Crystal  System  Theory  Remark  Result
α-quartz SiO2(10-10) with 7.6 × 10¹⁴ vicinal silanols cm⁻²  etch step (*O)SiF3 + H2O(g) → *OH + SiF3(OH)(g) (H2O breaking the last Si-O back bond; once the site has reacted with 2 HF), 1.31 nm² supercell  HSE06-D3(BJ)//r2SCAN+rVV10 with a CCSD(T) cluster correction  r2SCAN+rVV10 missed its lab check on barriers  activation barrier relative to the adsorbed reactants 1.48 eV; TS energy relative to isolated reactants 0.81 eV; reverse activation energy relative to the adsorbed products 1.39 eV
β-Si3N4(0001) with 6.0 NH2 and 6.0 NH per nm²  etch step (*N)2(*NH)SiCl + HF(g) + H2O(g) → (*N)2SiClF···*NH2 + H2O(g) (HF adding across the Si-N back bond (to *NH), with H2O as the proton's relay), 1.50 nm² cell  RPBE//r2SCAN+rVV10  r2SCAN+rVV10 missed its lab check on barriers  activation barrier relative to the adsorbed reactants 1.73 eV; TS energy relative to isolated reactants 1.11 eV; reverse activation barrier measured from an intermediate state 1.04 eV
H-covered Ge(110) with one adatom bound to each topmost Ge  etch step (*Ge)(*GeH)2GeF + H2O(g) → (*GeH)2GeF(OH) + *GeH (H2O breaking the Ge-Ge back bond), 1.36 nm² supercell  rev-vdW-DF2//r2SCAN+rVV10  r2SCAN+rVV10 missed its lab check on barriers  activation barrier relative to the adsorbed reactants 1.30 eV; TS energy relative to isolated reactants 1.02 eV; reverse barrier 0.72 eV